First-principles data

VZr<sub>4</sub>N<sub>4</sub>(110) (I4/m), 9.8 Å thin film; DFT (r2SCAN); calculated band gap: 0.00 eV
ZnMn<sub>2</sub>C(10-10) (P6<sub>3</sub>/mmc), 9.7 Å thin film; hybrid DFT (HSE06); calculated band gap: 0.00 eV
HfTe2 (P-3m1), Ta substituting for Hf, under -2.4% of biaxial strain in the (0001) plane, 11.1% Ta; DFT (LDA); density of states within about 0.4 eV of the Fermi level: 0.351 states/eV per atom
AlCuNiZr (F-43m); DFT (r2SCAN); density of states within about 0.2 eV of the Fermi level: 0.421 states/eV per atom; mean Fermi velocity: 3.895 10⁵ m/s
NbRu2Al (Fm-3m), Cd substituting for Al, 1 in 8; hybrid DFT (HSE06); density of states within about 0.4 eV of the Fermi level: 0.167 states/eV per atom
Ag4Cu3 (C2/m), (001) surface, 7.5 Å film; r2SCAN+D4 (remark: doubtful); density of states within about 0.2 eV of the Fermi level: 0.326 states/eV per atom
Ga<sub>2</sub>CuPSe<sub>2</sub> (I-4m2); DFT (r2SCAN); elastic constant C44: 49.34 GPa; Poisson's ratio (Hill average): 0.283; longitudinal speed of sound in a polycrystal: 4.983 km/s; transverse speed of sound in a polycrystal: 2.740 km/s; elastic Debye temperature: 328.2 K
glaserite-type Mo<sub>2</sub>NaCs<sub>3</sub>O<sub>8</sub>, neutral oxygen vacancy (2-fold site), 28 atoms/cell; DFT (r2SCAN); mean outward shift of the defect site's first shell of neighbours: 0.151 Å; largest shift of a host atom: 0.151 Å
Li<sub>2</sub>Cs<sub>3</sub>Br<sub>5</sub> (Cm), selenium substituting for bromine (3-fold site), 1-in-15 replacement; BEEF-vdW; net spin moment of the cell: 1.002 μB; largest spin moment on one atom: 0.480 μB
AlZnCuNi(110) (P4mm), 6.1 Å thin film; r2SCAN+rVV10 (remark: doubtful); density of states within about 0.2 eV of the Fermi level: 0.355 states/eV per atom
Al<sub>5</sub>AuPtSr(100) (Imm2), 4.1 Å thin film; DFT (r2SCAN); mean distance to the nearest neighbour: 2.568 Å; distance between the film's outermost nuclei: 2.454 Å; shortest distance between two atoms: 2.423 Å
TaMoGe2Si2 (Amm2); r2SCAN+SOC; calculated band gap: 0.00 eV
cesium hexafluorotitanate(110) (Fm-3m), 9.5 Å thin film; DFT (r2SCAN); ionization potential: 8.68 eV
ZrMnSrN<sub>3</sub>, thin (110)-oriented layer, approximately 9 Å thick, indexed in the ordered unit cell, with Pb on the outermost Sr sites; hybrid DFT (HSE06); largest spin moment on one atom: 2.854 μB
IrLaGe<sub>2</sub>Si(100) (I4mm), 8.8 Å thin film; hybrid DFT (HSE06); calculated band gap: 0.00 eV
MoTi<sub>5</sub> (P-1); DFT-PBEsol; volume: 16.2 Å³ per atom